Ni7Fe2 (#162), Mn substituting for Ni (MnNi) (next to 6 Fe and 6 Ni), 1/21 substitution
functional: hybrid DFT (HSE06)
remark: doubtful: the cells may be in different spin or electronic states, so their differences needn't come from the stated change
substitution energy: 0.46 eV

CoRuY2, (110)-oriented film, about 7 Å thick, with iron in place of the outermost cobalt
functional: DFT (r2SCAN)
magnetic moment: 0.57 μB/atom

TlGeSbBr6 (#149), (11-20)-oriented surface, d_slab = 7.1 Å
functional: HISS
ionization potential: 6.94 eV

IrTaSi (#62), neutral vacant Ir site (VIr), 24-atom supercell, referenced to the pure elements
functional: hybrid DFT (HSE06)
remark: doubtful: it includes the strain energy of another functional's geometry
formation energy: 3.41 eV